Simulation summary

[DFT-r2SCAN] trigonal molybdenum hemicarbide (Mo2C) (P-31m, No. 162), T = 600 K: median free path ℓ of the phonons that carry heat = 24 nm, median group speed of heat-conducting phonon modes = 2.9 km s⁻¹, median lifetime of heat-carrying phonons = 9.4 ps
[DFT-r2SCAN] orthorhombic Nb7B4C4 (Immm, No. 71): high-energy cut-off of the phonon spectrum = 92 meV